Simulation summary

Formula, System, Theory, Remark, "Core-level Hf 4f7/2 binding energy (from the vacuum level of the adsorbate-free surface, calibrated to one measured line) [eV]"
amorphous HfO2 with 6.7 OH per nm², "surface Hf atom (bonded to 6 O and H; 3.8 Å below the adsorbate-free surface's top heavy atom; one of 2 alike) beside intact adsorbed BH3, coverage 0.84 per nm²", PBEsol ΔSCF on r2SCAN+rVV10 geometries, "its lab check passed, but had no case like this; one small patch, and a learned potential made the glass; its calibration, in a metal, may not carry over; less sure for a transition metal in a compound", 20.17